With HSE06 hybrid DFT, we obtain for Pd3In2Bi2 [R-3m] a theoretical energy gap of 0.00 eV. With r2SCAN meta-GGA, we obtain for CeEu₃O₆ [R-3] a theoretical energy gap of 0.00 eV. With r2SCAN meta-GGA, we obtain for CeRh [Cmcm] a reflection dip wavelength λ_dip of 670 nm and a R_min at the reflectivity dip of 52 %. With r2SCAN meta-GGA, we obtain for Ba₂Pd₄Zn₃Sn [P-4m2] an ε2 at 0.5 eV excluding the intraband (Drude) term of 65, an ε2 at 0.75 eV excluding the intraband (Drude) term of 47, an ε2 at 1 eV excluding the intraband (Drude) term of 36, an ε2 at 1.25 eV excluding the intraband (Drude) term of 23, an ε2 at 1.5 eV excluding the intraband (Drude) term of 21 and an ε2 at 2 eV excluding the intraband (Drude) term of 12. With r2SCAN meta-GGA, we obtain for BaPt₂S₃ [P4₁2₁2] an ab-plane hole mass of 1.2 m_e and an effective mass of holes in the c direction of 1.7 m_e. With r2SCAN meta-GGA, we obtain for W₂P₃ [C2/m] a ρλ figure of merit along the worst transport axis of 42.1 ×10⁻¹⁶ Ω m². With r2SCAN+rVV10, we obtain for C₁₂H₁₅CuN₃O₅ [P-1] a convex hull distance ΔE_hull of 187 meV/atom, an E_coh of 4.80 eV/atom and a theoretical density of 1.57 g/cc. With r2SCAN meta-GGA, we obtain for Y₃PtIn₅ [P-62m] a mean imaginary part of the interband dielectric function from 800 to 2500 nm of 26. Calculations on ZrTa₃Nb₄ [P4/mmm] with r2SCAN meta-GGA (remark: metallic, and in good metals electrons carry most of the heat) yield an electronic contribution to the thermal conductivity (WF law, PBEsol, 300 K) of 24 W/(m K), a B/G ratio of 4.49, a speed of sound (longitudinal) of 4.40 km/s, a sound velocity vT (shear mode) of 1.82 km/s, a Debye velocity of 2.06 km/s, a Debye temperature TD of 232 K and a minimum phonon thermal conductivity of 0.64 W/(m K). With r2SCAN meta-GGA, we obtain for Sc₂RhGa₃ [P6₃/mmc] a 3d orbital population per Sc atom (occupied states) of 1.8, a normalized first moment of the occupied Sc 3d projected density of states about EF of -2.02 eV, a 4d orbital population per Rh atom (occupied states) of 8.3, a normalized first moment of the occupied Rh 4d projected density of states about EF of -3.04 eV, a 4s orbital population per Ga atom (occupied states) of 1.0 and a normalized first moment of the occupied Ga 4s projected density of states about EF of -7.30 eV. With r2SCAN meta-GGA, we obtain for Cs₃(B₁₂H₁₂)Cl [R-3m] a nearest-neighbour bond length d(B–H) of 1.20 angstrom, a nearest-neighbour bond length d(Cs–H) of 3.08 angstrom and a nearest-neighbour bond length d(H–Cl) of 3.46 angstrom. With r2SCAN+rVV10, we obtain for Zr2AsS2 [R-3m] a formation enthalpy of -1.57 eV/atom. With r2SCAN shifted to the HSE06 gap, we obtain for NaYAs₂O₇ [C2] a static index of refraction (electronic only) of 1.68, a high-frequency relative permittivity of 2.82, a real refractive index (589 nm) of 1.70, a Δn (long-wavelength limit) of 0.021, a refractive-index anisotropy at 589 nm of 0.021 and an Abbe number Vd of 52. With r2SCAN meta-GGA, we obtain for KCaHF2 [P4/mmm] a me* of 0.88 m_e. Calculations on SrIrBN [P4/nmm] with r2SCAN meta-GGA yield a free-carrier plasma frequency of 5.10 eV, a vF,rms of 6.12 ×10⁵ m/s, a resistivity–mean free path product (ρλ) of 13.7 ×10⁻¹⁶ Ω m², a lowest plasma frequency ωp of 0.46 eV, a maximum plasma frequency of 6.24 eV and a resistivity–mean free path product along the best axis of 9.16 ×10⁻¹⁶ Ω m². Calculations on NaV4O8 [Cm] with r2SCAN+U yield a nearest-neighbour bond length d(V–O) of 1.82 angstrom and a nearest-neighbour bond length d(Na–O) of 2.46 angstrom.